{"formula": "Cu3Mg2O6Ta", "sg": "C2/m, no. 12", "xc": "HSE06 hybrid DFT", "calculated band gap [eV]": 3.1}
{"formula": "Al2Se4Te", "sg": "I4/m, no. 87", "case": "temperature: 300", "xc": "r2SCAN+rVV10", "r2SCAN Boltzmann-transport lattice thermal conductivity κ_l along the best-conducting direction at room temperature [W/mK]": 6.47, "κ_L (avg., isotopically pure, 300 K, r2SCAN-BTE) [W/mK]": 5.13, "τ_4ph⁻¹/τ_tot⁻¹ for heat-carrying modes (r2SCAN-BTE, T = 300 K) [%]": 7.0, "phonon mean free path at 50% cumulative lattice thermal conductivity at room temperature (BTE, r2SCAN) [nm]": 54.2, "lattice thermal conductivity along the a axis at room temperature from the Boltzmann transport equation with r2SCAN [W/mK]": 4.27, "b-axis lattice thermal conductivity at room temperature from the Boltzmann transport equation with r2SCAN [W/mK]": 4.27}